| formula | space group | functional | result |
|---|---|---|---|
| MnCuSb2 | P-3m1 | r2SCAN | largest atomic moment 3.68 μB; magnetisation 0.00 T; size of the spin polarisation at Fermi level 0.00 %; lead of parallel spins over the best other order -49 meV per magnetic atom |
| Zr2Nb2Rh | I4/mmm | PBEsol | calculated band gap 0.00 eV |